According to r2SCAN+rVV10, Cl$_4$HgSn [C2/c] has a hole DOS effective mass of 6.1 m_0, a N$_V$ (300 K) of 3.7e+20 cm⁻³ and a splitting of the top two valence bands of 0.29 eV.